* Ba₁₀(O₂)(PO₄)₆ (P1̄, #2): PBE0 calculated electronic band gap 5.23 eV
* Fe11B3 (Fm-3m): DFT (r2SCAN) calculated electronic band gap 0.00 eV
* Ag3PTe4 (Pmn21): hybrid DFT (HSE06) calculated electronic band gap 0.64 eV
* Sr3C4Te (C2/m): hybrid DFT (HSE06) calculated electronic band gap 1.68 eV
* NaInS2 (R-3m): evGW0 calculated electronic band gap 3.52 eV [measured: band gap = 2.3 eV]
* Cu₇Se₄ (I4₁/amd, #141): hybrid DFT (HSE06) calculated electronic band gap 0.00 eV
* Mn₃N₄ (Pnma, #62): DFT (r2SCAN) calculated electronic band gap 0.00 eV
* Cs₄NaSnWO₃F₉ (P2₁/m, #11): evGW0 calculated electronic band gap 7.27 eV
* AlOF (aluminium oxyfluoride) (Pnma, #62): r²SCAN+rVV10 calculated electronic band gap 6.34 eV
* Cd14TiTe16 (P-421m): hybrid DFT (HSE06) calculated electronic band gap 1.55 eV
* Mn₁₁IrSe₁₂ (C2/m, #12): r²SCANh calculated electronic band gap 1.34 eV
* LuCu₁₆B₁₅S₃₂ (P4̄, #81): B3LYP calculated electronic band gap 3.47 eV
* Na₅TlO₄ (Pbca, #61): DFT (r2SCAN) calculated electronic band gap 1.61 eV
* KBa₂AsO (Pnma, #62): hybrid DFT (HSE06) calculated electronic band gap 1.38 eV
* SrBiSbO₆ (P312, #149): hybrid DFT (HSE06) calculated electronic band gap 3.47 eV
* LaSb3Se6 (P21/m): hybrid DFT (HSE06) calculated electronic band gap 1.18 eV
* TlHo₂(AsO₄)₃ (I4₁/a, #88): hybrid DFT (HSE06) (remark: 4f levels left out) calculated electronic band gap 3.48 eV
* Mg₃Be₄Te₇ (P3m1, #156): hybrid DFT (HSE06) (remark: without spin-orbit coupling) calculated electronic band gap 0.20 eV
* MgBeTe₂ (I4̄2d, #122): hybrid DFT (HSE06) calculated electronic band gap 2.86 eV
* ordered Hf₀.₂₅Ti₀.₇₅O₂ (P2₁, #4): hybrid DFT (HSE06) calculated electronic band gap 4.06 eV
* TlPa₃O₈ (R3̄m, #166): DFT (PBEsol) calculated electronic band gap 1.54 eV
* NdPaO₄ (P4/mmm, #123): hybrid DFT (HSE06) (remark: 4f levels left out) calculated electronic band gap 3.77 eV
* NaCd₂Ta₂N₅ (Cmc2₁, #36): hybrid DFT (HSE06) calculated electronic band gap 2.86 eV
* Be₈BCl₃F₁₆ (Pmm2, #25): hybrid DFT (HSE06) calculated electronic band gap 6.39 eV
* ordered SnTe₀.₂₅S₀.₇₅ (Pm, #6): hybrid DFT (HSE06) calculated electronic band gap 0.73 eV
* Cu₄Mg₄NiO₉ (C2/m, #12): hybrid DFT (HSE06) calculated electronic band gap 3.00 eV
* BiAl(BO3)2 (C2): DD-RSH-CAM with spin-orbit coupling calculated electronic band gap 6.91 eV
* BaSrCa4Ru8Si8 (P4/mmm): DFT (r2SCAN) calculated electronic band gap 0.00 eV
* Bi₇RuO₈(NO₃)₈ (Cm, #8): r²SCAN+rVV10 calculated electronic band gap 1.50 eV
* NaSbN₂ (Pna2₁, #33): hybrid DFT (HSE06) calculated electronic band gap 2.73 eV
* As2Te3 (Pnma): hybrid DFT (HSE06) calculated electronic band gap 0.60 eV [measured: As2Te3 (C2/m): band gap = 1.0 eV (298 K)]
* Mg₅Bi₂Te₂ (P4̄m2, #115): hybrid DFT (HSE06) calculated electronic band gap 1.29 eV